First-principles data

With PBEsol on r²SCAN geometries, we obtain for a vacant Ta site in amorphous Ta<sub>40</sub>W<sub>35</sub>Si<sub>25</sub> (averaged over the different sites) (remark: not checked against measurements; a learned potential made the glass; only 2 sites gave a value; sites were chosen for an easy hop of the host's atom) a vacancy-mediated migration barrier of an adjacent Ta atom into the empty site of 0.87 eV.